Simulation summary

Task: estimate the r2SCAN result for Se substituting for As in Ag3AsO4 [P-43n] (1 in 4).
Answer: lattice constant a 6.174 Å, mean distance from the doped site to its 4 nearest neighbours 1.673 Å and change in volume per atom 1.682 %